Calculated properties

PBEsol predicts that BeMg2Se2Te [P3m1] has a hole mass (harmonic mean over directions) of 0.397 m_e, a shear modulus (Hill average) of 19.17 GPa, a Young's modulus (Hill average) of 51.09 GPa, an elastic constant C11 of 81.14 GPa and an elastic constant C12 of 35.26 GPa.